Relaxed structures from a DFT study of these cases:
- a Si dangling bond (backed by two Si and one Ge, a centre of the Pb family) with added F near the interface of SiO2 on Si0.5Ge0.5(001) strained to Si
- a Si dangling bond (backed by two Si and one Ge, a centre of the Pb family) near the interface of SiO2 on Si0.5Ge0.5(001) strained to Si

They can include metastable forms and reference structures, such as a clean host or a free molecule. Learned potentials proposed many of the starting structures, and made any amorphous part.

A periodic cell (FGe44H5O69Si89, charge -2), relaxed in r2SCAN:
208
Lattice="10.8886 0 0 0 10.8886 0 0.5626 0.159 30.5215" pbc="T T T"
O 2.876 8.168 0.101
O 8.396 2.674 0.23
Si 1.706 7.102 0.594
Si 3.939 9.325 0.631
Si 1.342 1.26 0.719
Si 4.413 4.143 0.653
Si 7.304 1.555 0.774
Si 7.515 7.367 0.768
Si 9.145 9.111 0.752
Si 9.452 3.787 0.853
Si 2.807 5.4 1.858
Ge 5.631 8.248 1.935
Si 8.321 5.499 1.987
Ge 0.151 8.25 1.96
Si 2.826 10.883 1.996
Ge 5.744 2.809 2.058
Si 8.294 10.824 2.114
Ge 0.114 2.639 2.176
Ge 4.218 6.775 3.296
Ge 4.23 1.395 3.354
Si 1.551 4.086 3.382
Ge 9.723 6.799 3.419
Si 1.513 9.562 3.423
Si 7.049 4.17 3.472
Si 6.897 9.56 3.475
Ge 9.625 1.274 3.565
Si 2.895 8.187 4.723
Si 2.904 2.779 4.765
Si 8.337 2.787 4.847
Ge 0.185 5.393 4.835
Ge 5.578 5.437 4.819
Si 8.321 8.207 4.768
Ge 0.173 10.816 4.916
Ge 5.549 10.896 4.859
Ge 1.583 1.394 6.216
Ge 6.989 1.398 6.229
Si 4.211 4.083 6.215
Ge 1.597 6.816 6.191
Ge 7.011 6.829 6.209
Si 4.174 9.505 6.205
Si 9.633 9.486 6.241
Si 9.681 4.071 6.254
Ge 0.182 2.76 7.648
Ge 5.603 2.784 7.625
Si 2.884 5.411 7.606
Si 8.322 5.407 7.604
Ge 0.173 8.179 7.602
Ge 5.606 8.221 7.606
Si 2.862 10.843 7.601
Si 8.318 10.86 7.593
Ge 4.207 1.353 8.984
Ge 9.646 1.353 9.026
Si 1.572 4.096 9.038
Si 7.007 4.094 9.03
Ge 4.218 6.802 9.018
Ge 9.676 6.781 9.008
Si 1.538 9.524 9.013
Si 7.011 9.542 9.007
Si 2.902 2.741 10.403
Si 8.331 2.765 10.428
Ge 5.619 5.41 10.434
Ge 11.064 5.408 10.443
Si 2.878 8.205 10.403
Si 8.342 8.185 10.378
Ge 11.033 10.831 10.428
Ge 5.628 10.884 10.376
Si 4.259 9.538 11.745
Ge 1.577 1.338 11.799
Ge 6.972 1.386 11.839
Si 4.236 4.052 11.819
Si 9.675 4.076 11.839
Ge 7.044 6.802 11.821
Si 9.631 9.494 11.819
Ge 1.568 6.822 11.852
Ge 11.072 2.722 13.199
Si 2.924 5.385 13.201
Ge 5.633 8.234 13.159
Ge 11.02 8.212 13.249
Si 8.254 10.802 13.187
Si 2.973 10.856 13.156
Ge 5.595 2.786 13.308
Si 8.353 5.414 13.258
Ge 9.598 1.31 14.515
Si 1.743 9.407 14.496
Si 1.575 4.069 14.582
Ge 4.358 6.752 14.555
Ge 4.187 1.37 14.705
Si 7.017 4.13 14.707
Ge 9.644 6.817 14.715
Si 6.921 9.535 14.669
O 1.215 10.381 15.703
Si 2.919 8.014 15.916
Si 8.326 2.672 15.979
Ge 11.095 5.377 16.009
Si 2.93 2.868 16.09
Ge 5.769 5.587 16.126
Si 8.248 8.216 16.083
Ge 5.566 10.873 16.143
Si 10.752 0.223 16.23
Si 9.998 3.7 17.246
Si 4.115 4.476 17.323
Si 1.785 6.522 17.332
Si 3.98 9.514 17.325
Si 7.227 1.157 17.42
O 2.102 2.206 17.373
Si 9.314 9.762 17.427
Si 0.515 1.899 17.629
Ge 6.896 7.13 17.735
O 2.949 5.501 17.902
O 8.228 10.872 18.002
F 2.9 10.442 18.093
O 4.894 3.905 18.644
H 9.555 4.16 18.569
O 1.049 7.201 18.63
O 6.731 2.004 18.733
O 9.919 8.961 18.741
Si 5.332 8.518 18.898
O 11.17 1.315 19.13
Si 6.229 3.391 19.387
O 7.439 4.478 19.448
Si 10.602 7.652 19.415
O 9.553 6.403 19.479
Si 7.961 6.023 19.638
O 5.911 9.807 19.771
O 4.751 7.485 20.057
Si 10.87 1.233 20.686
O 5.77 3.103 20.899
O 11.063 8.099 20.909
O 9.273 1.127 21.02
O 7.717 6.336 21.238
O 4.634 0.757 21.333
Si 5.611 10.364 21.262
O 0.663 10.755 21.257
O 0.572 2.567 21.356
O 3.193 2.9 21.577
Si 4.542 7.63 21.658
Si 4.674 2.314 21.771
Si 10.923 9.393 21.866
O 7.007 10.822 21.917
O 1.558 4.924 21.975
O 3.019 7.217 22.007
Si 8.571 0.181 22.139
O 4.883 9.162 22.082
O 9.337 9.641 22.135
Si 1.739 3.305 22.17
O 5.505 6.65 22.503
Si 7.011 6.099 22.677
Si 2.322 6.037 22.862
O 6.998 4.533 23.123
O 5.198 2.516 23.296
O 0.787 9.119 23.265
O 8.763 0.89 23.573
O 3.482 5.217 23.639
O 1.537 2.823 23.695
O 7.706 6.945 23.876
O 1.354 6.67 23.984
Si 6.221 3.487 24.098
H 2.022 3.25 24.41
Si 0.666 8.05 24.464
O 10.018 7.738 24.759
O 7.239 2.549 24.926
Si 8.12 1.193 25.014
O 5.378 4.363 25.171
Si 3.953 5.112 25.172
Si 8.582 7.206 25.212
O 7.205 10.805 25.454
O 2.789 4.205 25.85
O 4.076 6.579 25.82
O 1.356 8.633 25.784
O 9.357 1.451 26.019
O 8.735 5.804 26.022
O 7.957 8.355 26.177
O 5.446 8.844 26.225
H 2.852 10.59 26.346
Si 6.896 9.554 26.448
O 0.795 2.694 26.69
Si 4.561 7.666 26.925
Si 2.155 9.442 26.936
Si 10.185 2.241 27.158
Si 2.073 3.567 27.155
O 9.38 3.614 27.487
Si 9 5.195 27.505
O 3.253 8.392 27.546
O 3.166 2.616 27.862
O 5.322 4.17 27.92
O 6.947 10.168 27.947
O 5.435 6.846 28.018
O 1.113 9.977 28.047
O 1.668 4.788 28.113
O 5.434 1.463 28.232
O 10.229 6.04 28.169
O 7.633 5.37 28.339
O 10.364 1.188 28.374
Si 4.623 2.829 28.535
Si 6.048 5.461 28.613
Si 6.19 0.244 29.014
Si 0.61 5.552 29.073
Si 11.045 10.776 29.087
O 9.942 9.754 29.684
O 1.421 6.753 29.778
O 5.107 10.235 29.811
H 7.768 7.294 29.858
O 7.272 0.94 29.974
O 4.489 3.124 30.115
O 10.915 4.487 30.117
H 2.47 2.325 30.243
O 5.77 5.395 30.206
O 0.992 0.362 30.371

A periodic cell (FGe44H5O69Si89, charge -1, net moment 1 μB), relaxed in HSE06:
208
Lattice="10.8886 0 0 0 10.8886 0 0.5626 0.159 30.5215" pbc="T T T"
O 2.875 8.152 0.141
O 8.379 2.67 0.263
Si 4.412 4.152 0.632
Si 1.704 7.078 0.591
Si 3.944 9.312 0.635
Si 1.331 1.228 0.707
Si 9.156 9.107 0.749
Si 7.29 1.54 0.769
Si 9.447 3.783 0.848
Si 7.519 7.35 0.773
Si 2.817 5.398 1.871
Ge 5.634 8.226 1.947
Si 8.319 5.495 2.008
Ge 0.15 8.227 1.966
Si 2.812 10.864 2.009
Ge 5.724 2.795 2.051
Si 8.292 10.82 2.118
Ge 0.12 2.631 2.169
Ge 4.218 6.765 3.311
Ge 4.22 1.384 3.358
Si 1.548 4.083 3.391
Ge 9.722 6.793 3.432
Si 1.499 9.545 3.438
Si 7.026 4.159 3.475
Si 6.892 9.555 3.483
Ge 9.635 1.266 3.559
Si 2.888 8.174 4.744
Si 2.897 2.766 4.787
Ge 0.187 5.396 4.847
Ge 5.567 5.435 4.837
Si 8.317 8.196 4.793
Si 8.331 2.767 4.851
Ge 0.159 10.809 4.933
Ge 5.543 10.9 4.867
Ge 1.568 1.383 6.229
Ge 6.974 1.397 6.245
Si 4.201 4.084 6.236
Si 9.674 4.07 6.249
Ge 1.581 6.817 6.215
Ge 6.988 6.827 6.224
Si 4.169 9.51 6.212
Si 9.619 9.488 6.273
Si 2.88 5.423 7.641
Si 8.318 5.41 7.615
Ge 0.16 8.173 7.638
Ge 5.589 8.219 7.63
Si 2.867 10.852 7.626
Si 8.3 10.87 7.642
Ge 0.166 2.747 7.655
Ge 5.596 2.777 7.653
Ge 4.211 1.353 9.021
Si 1.553 4.082 9.044
Ge 9.663 6.77 9.03
Si 1.528 9.535 9.036
Ge 9.644 1.358 9.06
Si 6.999 4.101 9.051
Ge 4.215 6.813 9.053
Si 6.961 9.554 9.051
Si 2.891 2.74 10.423
Si 2.865 8.216 10.441
Si 8.312 8.179 10.387
Si 8.316 2.764 10.467
Ge 5.619 5.426 10.46
Ge 11.045 5.385 10.452
Ge 5.594 10.903 10.472
Ge 11.044 10.855 10.46
Si 4.23 4.059 11.825
Ge 1.56 6.781 11.837
Si 9.621 9.492 11.795
Si 4.176 9.581 11.845
Ge 1.567 1.371 11.851
Ge 6.979 1.402 11.912
Si 9.661 4.078 11.88
Ge 7.021 6.824 11.86
Si 2.927 5.389 13.219
Ge 10.96 8.118 13.181
Ge 5.603 8.266 13.183
Si 8.343 10.833 13.219
Ge 5.566 2.802 13.341
Ge 11.077 2.752 13.258
Si 8.339 5.426 13.289
Si 2.861 10.884 13.311
Si 1.44 9.447 14.538
Ge 9.707 1.304 14.621
Si 1.562 4.122 14.641
Ge 4.278 6.84 14.571
Si 6.944 9.573 14.633
Si 7.008 4.141 14.727
Ge 4.166 1.409 14.787
Ge 9.651 6.797 14.752
Si 2.8 8.134 15.91
Si 8.41 2.744 15.988
Si 11.033 10.722 15.979
Ge 11.051 5.343 16.105
Ge 5.808 5.716 16.089
Si 8.248 8.247 16.052
Ge 5.633 10.912 16.137
Si 2.978 3.002 16.158
O 1.417 0.314 16.914
Si 10.281 3.381 17.174
Si 4.056 9.52 17.24
Si 4.208 4.597 17.307
Si 1.801 6.554 17.335
Si 9.412 9.758 17.346
Si 7.334 1.2 17.375
O 2.359 2.559 17.65
Ge 6.956 7.163 17.755
O 3.038 5.613 17.872
O 8.386 10.928 17.884
Si 1.623 1.244 18.197
H 9.825 3.873 18.51
O 5.019 3.98 18.582
O 6.782 1.996 18.695
O 1.11 7.231 18.653
O 9.963 8.948 18.672
Si 5.34 8.55 18.863
O 11.166 1.296 19.091
F 2.68 0.561 19.166
Si 6.312 3.396 19.342
O 7.556 4.443 19.409
Si 10.642 7.664 19.398
O 9.624 6.395 19.455
Si 8.048 5.987 19.613
O 5.924 9.833 19.729
O 4.736 7.529 20.012
Si 10.877 1.251 20.676
O 5.809 3.113 20.842
O 11.061 8.144 20.89
O 9.288 1.163 21.012
O 7.776 6.3 21.209
Si 5.623 10.388 21.22
O 4.659 0.782 21.315
O 0.615 2.594 21.283
O 0.663 10.788 21.278
O 3.231 2.942 21.525
Si 4.566 7.657 21.615
Si 4.706 2.341 21.719
Si 10.921 9.42 21.862
O 7.022 10.841 21.868
O 1.586 4.944 21.959
O 3.053 7.234 21.992
O 4.906 9.184 22.044
Si 8.575 0.206 22.115
Si 1.774 3.326 22.116
O 9.338 9.669 22.12
O 5.553 6.68 22.436
Si 7.046 6.109 22.639
Si 2.347 6.06 22.84
O 7.003 4.557 23.124
O 5.214 2.547 23.248
O 0.771 9.136 23.263
O 8.747 0.9 23.558
O 1.566 2.813 23.631
O 3.5 5.246 23.631
O 7.742 6.951 23.844
O 1.374 6.692 23.958
Si 6.221 3.502 24.076
H 2.038 3.237 24.351
Si 0.678 8.059 24.45
O 10.043 7.729 24.784
O 7.228 2.557 24.911
Si 8.106 1.204 24.994
O 5.367 4.348 25.164
Si 3.954 5.113 25.159
Si 8.592 7.214 25.191
O 7.195 10.821 25.456
O 2.78 4.212 25.834
O 4.084 6.565 25.836
O 1.377 8.646 25.766
O 9.341 1.459 26.006
O 8.727 5.82 26.023
O 7.955 8.368 26.146
O 5.446 8.837 26.226
Si 6.893 9.558 26.428
H 2.851 10.607 26.375
O 0.794 2.682 26.676
Si 4.562 7.661 26.922
Si 2.159 9.439 26.93
Si 10.181 2.237 27.134
Si 2.068 3.562 27.128
O 9.391 3.618 27.479
Si 9 5.195 27.489
O 3.257 8.391 27.544
O 3.165 2.625 27.847
O 5.338 4.16 27.926
O 6.929 10.164 27.938
O 5.433 6.842 28.026
O 1.104 9.949 28.049
O 1.652 4.764 28.109
O 10.224 6.034 28.175
O 5.418 1.462 28.269
O 7.64 5.369 28.34
O 10.362 1.176 28.352
Si 4.612 2.835 28.529
Si 6.055 5.46 28.601
Si 6.184 0.233 29.009
Si 0.605 5.535 29.06
Si 11.035 10.765 29.065
O 9.932 9.75 29.691
O 1.429 6.719 29.787
O 5.117 10.224 29.833
H 7.788 7.271 29.865
O 7.27 0.913 29.983
O 4.449 3.153 30.107
O 10.906 4.489 30.125
H 2.502 2.275 30.243
O 5.782 5.393 30.202
O 0.972 0.346 30.364

A periodic cell (FGe44H5O69Si89, charge -2), relaxed in HSE06:
208
Lattice="10.8886 0 0 0 10.8886 0 0.5626 0.159 30.5215" pbc="T T T"
O 2.881 8.147 0.139
O 8.383 2.665 0.261
Si 4.42 4.144 0.631
Si 1.711 7.072 0.595
Si 3.948 9.307 0.641
Si 1.34 1.22 0.707
Si 7.294 1.535 0.771
Si 9.452 3.777 0.849
Si 7.528 7.346 0.775
Si 9.166 9.103 0.752
Si 2.826 5.391 1.871
Ge 5.641 8.221 1.95
Si 8.328 5.489 2.011
Ge 0.159 8.222 1.97
Si 2.818 10.857 2.015
Ge 5.731 2.79 2.054
Si 8.299 10.816 2.119
Ge 0.125 2.623 2.167
Ge 4.225 6.759 3.315
Ge 4.227 1.379 3.364
Si 1.556 4.076 3.389
Ge 9.73 6.788 3.436
Si 1.506 9.541 3.445
Si 7.033 4.154 3.479
Si 6.9 9.55 3.486
Ge 9.64 1.261 3.563
Si 2.904 2.764 4.79
Ge 0.198 5.392 4.85
Ge 5.575 5.432 4.842
Si 2.897 8.169 4.75
Si 8.324 8.192 4.797
Si 8.338 2.763 4.856
Ge 0.166 10.807 4.94
Ge 5.553 10.896 4.872
Ge 1.575 1.383 6.235
Si 4.208 4.08 6.241
Ge 1.591 6.812 6.221
Ge 6.997 6.825 6.23
Si 4.179 9.506 6.219
Ge 6.983 1.394 6.253
Si 9.683 4.067 6.252
Si 9.626 9.483 6.278
Si 2.892 5.42 7.648
Si 8.329 5.407 7.619
Ge 0.169 8.17 7.644
Ge 5.6 8.217 7.641
Si 2.877 10.851 7.628
Si 8.31 10.866 7.649
Ge 0.175 2.748 7.663
Ge 5.602 2.775 7.66
Ge 4.218 1.348 9.03
Ge 9.672 6.767 9.038
Si 1.538 9.536 9.039
Ge 9.654 1.355 9.066
Si 1.564 4.083 9.053
Si 7.008 4.099 9.056
Ge 4.227 6.81 9.063
Si 6.974 9.552 9.064
Si 2.9 2.739 10.433
Si 2.877 8.221 10.446
Si 8.329 8.179 10.402
Si 8.32 2.759 10.471
Ge 5.634 5.424 10.47
Ge 11.059 5.39 10.463
Ge 5.602 10.899 10.483
Ge 11.059 10.856 10.468
Si 4.239 4.057 11.832
Ge 1.572 6.796 11.847
Si 9.639 9.498 11.809
Ge 1.583 1.367 11.867
Ge 6.982 1.401 11.924
Si 9.669 4.073 11.877
Ge 7.031 6.827 11.873
Si 4.185 9.578 11.86
Si 2.95 5.409 13.216
Ge 10.996 8.147 13.207
Ge 5.614 8.263 13.201
Si 8.338 10.823 13.226
Ge 11.082 2.749 13.261
Si 8.354 5.421 13.289
Si 2.877 10.885 13.335
Ge 5.561 2.791 13.357
Ge 9.705 1.298 14.618
Si 1.577 4.134 14.615
Ge 4.276 6.858 14.6
Si 1.497 9.438 14.597
Si 7.015 4.136 14.722
Ge 9.671 6.801 14.737
Si 6.938 9.582 14.66
Ge 4.194 1.379 14.832
Si 8.399 2.729 15.982
Si 2.918 8.21 16.001
Si 8.252 8.225 16.039
Si 11.032 10.723 15.981
Si 2.979 3.014 16.137
Ge 11.092 5.375 16.082
Ge 5.832 5.72 16.082
Ge 5.587 10.825 16.215
O 1.329 0.433 16.943
Si 10.256 3.439 17.145
Si 4.225 4.596 17.285
Si 1.849 6.587 17.317
Si 9.411 9.738 17.33
Si 7.315 1.168 17.361
Si 3.866 9.723 17.472
O 2.295 2.672 17.623
Ge 6.963 7.165 17.76
O 3.059 5.608 17.859
O 8.39 10.91 17.868
Si 1.498 1.399 18.201
H 9.785 3.954 18.463
O 5.032 3.961 18.556
O 6.801 1.979 18.696
O 1.122 7.207 18.651
O 9.968 8.925 18.655
Si 5.324 8.566 18.798
O 11.005 1.392 19.069
F 2.503 0.856 19.305
Si 6.316 3.378 19.329
O 7.556 4.426 19.426
Si 10.651 7.644 19.379
O 9.638 6.373 19.462
Si 8.055 5.974 19.597
O 5.988 9.792 19.735
O 4.764 7.512 19.973
Si 10.806 1.275 20.66
O 5.785 3.102 20.825
O 11.058 8.133 20.878
O 9.228 1.182 21.048
O 7.789 6.289 21.204
Si 5.619 10.361 21.196
O 0.599 10.795 21.219
O 4.651 0.759 21.282
O 0.58 2.587 21.303
O 3.212 2.92 21.544
Si 4.57 7.639 21.563
Si 4.692 2.314 21.694
Si 10.891 9.423 21.82
O 3.056 7.205 21.944
O 6.983 10.831 21.92
O 1.57 4.927 21.959
O 4.879 9.167 22.019
Si 8.541 0.186 22.127
Si 1.753 3.307 22.119
O 9.306 9.651 22.09
O 5.55 6.672 22.417
Si 7.04 6.1 22.617
Si 2.341 6.057 22.809
O 6.993 4.548 23.112
O 5.211 2.521 23.227
O 0.745 9.164 23.23
O 8.754 0.845 23.587
O 1.543 2.809 23.643
O 3.485 5.246 23.623
O 7.732 6.935 23.84
O 1.374 6.716 23.921
Si 6.211 3.484 24.049
H 2.032 3.238 24.348
Si 0.67 8.079 24.409
O 10.039 7.738 24.764
O 7.226 2.547 24.89
Si 8.098 1.193 24.999
O 5.353 4.322 25.145
Si 3.95 5.102 25.142
Si 8.592 7.212 25.172
O 7.176 10.824 25.483
O 1.373 8.666 25.727
O 2.775 4.211 25.832
O 4.093 6.55 25.828
O 9.326 1.461 26.021
O 8.747 5.824 26.016
O 7.951 8.362 26.136
O 5.44 8.83 26.238
Si 6.888 9.547 26.435
H 2.861 10.603 26.377
O 0.793 2.677 26.682
Si 4.552 7.648 26.916
Si 2.151 9.434 26.908
Si 10.178 2.237 27.139
Si 2.07 3.559 27.125
O 9.396 3.623 27.484
Si 9.007 5.202 27.483
O 3.236 8.373 27.524
O 3.171 2.623 27.843
O 5.351 4.15 27.921
O 5.416 6.833 28.03
O 1.092 9.943 28.026
O 6.931 10.142 27.951
O 1.654 4.759 28.109
O 10.229 6.036 28.178
O 5.423 1.451 28.264
O 7.641 5.381 28.325
O 10.363 1.176 28.357
Si 4.62 2.828 28.523
Si 6.058 5.455 28.597
Si 6.187 0.224 29.012
Si 0.609 5.531 29.062
Si 11.042 10.761 29.058
O 9.942 9.749 29.694
O 1.435 6.712 29.789
O 5.115 10.224 29.837
H 7.798 7.267 29.867
O 7.273 0.91 29.982
O 4.461 3.146 30.101
O 10.908 4.483 30.123
O 5.793 5.382 30.198
O 0.999 0.337 30.345
H 2.516 2.274 30.252
